Simulation summary

formula; symmetry; system; method; remark; result
SiH3N(CH3)2 adsorbed on Si-terminated NbSi2(10-12) precovered with 6.5 Br per nm²; -; 1.53 nm² cell; optB88-vdW//rev-vdW-DF2; "a rough estimate, and no saddle; the path's top lies elsewhere"; energy to press the molecule through the layer, relative to the gas 0.55 eV
hafnium segregated at the Mo(001)∥TiN(001) coincidence interface; -; one impurity atom per 0.79 nm², near-coincidence match of 8:9 surface cells, in-plane rotation 45°, misfit accommodated by straining TiN -0.7% and -0.7%; r2SCAN; "this method missed its lab check; an idealized interface, with no sites tried inside the TiN"; "Rice-Wang change in the work of separation per solute atom (negative if embrittling) (solute on the Mo fracture surface) 0.35 eV; change in the work of separation per area (solute on the Mo fracture surface) 0.07 J/m²"
bare Pd(100); -; recoil ejection of Pd from the surface, kick along the outward normal to the Pd atom, which has 8 Pd-Pd bonds to the surface and is outermost, 1.21 nm² cell at 0 K, one trajectory after a recoil of 5.426 eV; r²SCAN molecular dynamics; -; "greatest force pulling the Pd back 1.78 eV/Å; rise of the Pd at the greatest force 1.68 Å; angle of its flight from the normal (as the Pd comes clear) 0 degrees; kinetic energy of its lateral motion (as the Pd comes clear) 0.00 eV; kinetic energy of the slab (as the Pd comes clear) 0.24 eV; largest displacement in the slab (as the Pd comes clear) 0.11 Å"
amorphous indium gallium zinc oxide (In:Ga:Zn = 10:1:1 in atomic ratio) with interstitial oxygen; -; averaged across sites, E_F at the CBM, relative to half the O2 energy; HSE06 (relaxed in HSE06); "a learned potential made the glass; not checked against measurements, and a related check on crystals missed"; formation energy (charge -2) -0.35 eV
bilayer of SnSSe (Se-Sn-S from the bottom) on SnSSe (S-Sn-Se from the bottom) in AbC AcB stacking; -; stacking written from the bottom layer up, anion sites capitalized; rev-vdW-DF2; not checked against measurements; "electrostatic potential step (vacuum above minus below) 13.2 mV; interlayer shear mode of rigid layers 18.8 cm-1; interlayer breathing mode of rigid layers 29.1 cm-1; mean electrostatic potential at the upper layer's atoms minus the lower's 14.0 mV"
reaction Hf(NH3)Cp2* → HfCp2* + NH3* on Hf/N-terminated HfN(100); -; -; optB88-vdW//rev-vdW-DF2; "the same calculation in rev-vdW-DF2 missed its lab check; the saddle has no imaginary mode on a rigid slab"; activation barrier from the adsorbed reactant 0.24 eV
MgO; -; B_Mg–N_O center, charge -1, spin 1/2, about Cs symmetry, nucleus: Mg with 5 O at 2.02 to 2.15 Å, 1 N at 2.09 Å and 1 B at 2.38 Å, 2.38 Å from the atom with the most spin; PBEsol on HSE06 geometries; this charge is never the stable one; "quadrupole coupling eQVzz/h of ²⁵Mg -6.73 MHz; net spin on the atom (in its Voronoi cell) 0.012 electrons"
ferroelectric orthorhombic (Pca2_1) Hf0.5Zr0.5O2(001) sandwiched between IrAl(110) electrodes under short-circuit conditions; -; 8 cation planes thick, ordered alloy, CsCl-type IrAl strained to fit the film, abrupt single-domain model, polarization counted from cubic fluorite, polarized from bottom to top, with one O moved from the film's outermost layer into the electrode at the top interface, one per 79 Å², neutral cell; RPBE on r²SCAN+rVV10 geometries; "the same calculation in r2SCAN+rVV10 missed its lab check; an electrode reconstructed; the defect may be spread over several sites"; energy to move that O into the electrode 3.32 eV
hydroxylated wurtzite ZnO(0001), with 5.6 bridging OH per nm²; -; "surface O atom (bonded to H and 2 Zn; 0.1 Å above the adsorbate-free surface's top heavy atom; one of 2 alike) beside the adsorbed product of the step O-H* + Hf(NMe2)4 → O-Hf(NMe2)3* + HNMe2, coverage 0.92 per nm²"; r²SCAN ΔSCF on r²SCAN+rVV10 geometries; "its lab check passed, but had no case like this; the slab has an unscreened polarization field; the slab's own field lowers the top's lines by roughly 0.2 eV against the substrate's; the product may have lower forms"; "core-level O 1s binding energy (from the vacuum level of the adsorbate-free surface, calibrated to one measured line) 534.02 eV; core-level O 1s binding-energy shift (relative to the substrate's own line) 0.75 eV; initial-state part of the O 1s shift (relative to the substrate's own line) -0.21 eV"
GaP; -; As_Ga, charge +2, atom: As with 4 P at 2.35 Å, part of the defect; r²SCAN ΔSCF; "such values missed their lab check; metastable, as the same atoms form a lower defect; one k-point can split like atoms by about 0.3 eV"; initial-state part of the As 3d shift (relative to As on Ga's site at charge 0) 2.13 eV
the gas-phase dissociation NbF5(NCMe) → NbF5 + MeCN; -; NCMe: acetonitrile; r²SCAN-D4//ωB97X-D3(BJ); not checked against measurements; bond dissociation energy at 0 K 0.84 eV
BN; F-43m; recoiling B atom, bonded to 4 N, 184-atom cell at 0 K, kicked along [-1 -0.72 0.65], 11° from pointing at a bonded neighbour, on a line that passes 0.3 Å from the N atom 1.5 Å ahead; r²SCAN molecular dynamics; -; "farthest excursion of the struck atom (after a recoil of 11.9 eV) 0.62 Å; farthest excursion of the struck atom (after a recoil of 17.2 eV) 0.71 Å; farthest excursion of the struck atom (after a recoil of 24.8 eV) 0.79 Å; farthest excursion of the struck atom (after a recoil of 29.7 eV) 0.84 Å; farthest excursion of the struck atom (after a recoil of 32.6 eV) 0.90 Å; farthest excursion of the struck atom (after a recoil of 35.7 eV) 0.98 Å"